Calculated properties

1. SrCaZnP<sub>2</sub> (Cmc2<sub>1</sub>), (100) facet, 8.2 Å thin film: DFT-PBEsol electron affinity 2.90 eV
2. RbAuTe (P6<sub>3</sub>/mmc), (11-20) facet, 7.0 Å thin film: DFT-HSE06 electron affinity 2.52 eV